Calculated properties

When silicon substituting for aluminum in aluminium antimonide (q = -1, Si relaxed into a vacancy–Si_i-like complex, phonon–electron scattering omitted, n_def = 1 × 10^20 cm^-3) is calculated with PBEsol (partly with r2SCAN force constants) + T-matrix and Boltzmann transport (remark: the same calculation in r2SCAN missed its lab check on dopants that give free carriers; the defect's scattering is probably a little low; from a small supercell, whose images affect the defect strongly), the drop in κ_lat at T = 300 K is 67 % and the Δ(1/κ) at 300 K is 49 m K/kW.

We ran PBEsol (partly with r2SCAN force constants) + T-matrix and Boltzmann transport on an arsenic interstitial in gallium(III) nitride (defect charge +3, conc. 1E20 cm-3, w/o free-carrier scattering, directional avg.) (remark: the same calculation in r2SCAN missed its lab check on dopants that give free carriers; the defect's scattering is probably a little low; rough, as an atom is too loosely held to be harmonic) and found that its drop in κ_lat at T = 300 K is 69 % and its Δ(1/κ) at 300 K is 9.8 m K/kW.

When a phosphorus interstitial in aluminium arsenide (net charge -1 per defect, number density 1 x 10^20/cm^3, scattering by free charge carriers excluded) is calculated with r2SCAN + T-matrix and Boltzmann transport (remark: this method missed its lab check on dopants that give free carriers; the defect's scattering is probably a little low), the drop in κ_lat at T = 300 K is 69 % and the Δ(1/κ) at 300 K is 22 m K/kW.

We ran r2SCAN + T-matrix and Boltzmann transport on manganese substituting for zinc in zinc(II) oxide (charge state +1, 4 unpaired electrons, free-carrier scattering neglected, defect concentration 1 × 10²⁰ cm⁻³, directionally averaged) (remark: this method missed its lab check on dopants that give free carriers; the defect's scattering is probably a little low; leaves out scattering by the defect's spin or reorientation) and found that its drop in κ_lat at T = 300 K is 24 % and its Δ(1/κ) at 300 K is 6.7 m K/kW.